We ran RPBE at r2SCAN's lattice on the Ca–H complex (Ca_Al–H_i) in w-AlN (charge 0, Cs symmetry) and found that its bond length r(H–N) in the defect centre is 1.030 Å and its d(H···N) from the defect H to the closest acceptor it faces is 2.11 Å.